Simulation summary

crystal; system; theory; Hirshfeld charge on the Hf in the product [e]; Hirshfeld charge on the Si at the reaction site in the product [e]
gas-phase reaction HfCp2Cl2 + cyclo[OSiH2OSiH2OSiH2] → Hf(OSiH2OSiH2OSiH2(cyclo[CHCHCHCHCH]))CpCl2; "second reactant: a molecular model of a siloxane ring of three Si; surface modeled: silica"; ωB97X-D3(BJ); 0.64; 0.42